Calculated properties

Q: What does DFT (r2SCAN) give for a slab model of the (001) surface of Ag<sub>4</sub>Au<sub>3</sub> (≈12 Å thick, Ag → Pd substitution at the outermost Ag sites)?
A: The electron work function is 4.83 eV.

Q: What does MACE-MPA-0 (machine-learned potential) give for a neutral Zr vacancy (site 2 of 2) in ZrMoN2 (space group R-3) (48-atom cell, from the pure elements)?
A: The E<sub>form</sub> is 3.01 eV.

Q: What does TM give for a S-for-P substitution (SP) in triclinic BaIr<sub>8</sub>P<sub>4</sub> (space group P-1) (1 out of 8)?
A: The density of states N(E) averaged over approximately E<sub>F</sub> ± 0.4 eV is 0.426 states/eV per atom.

Task: estimate the HSEsol result for orthorhombic Br<sub>5</sub>Fr<sub>4</sub>Rb (100) (space group Immm) (d<sub>slab</sub> = 7.7 Å).
Answer: ionization potential (IP) 5.91 eV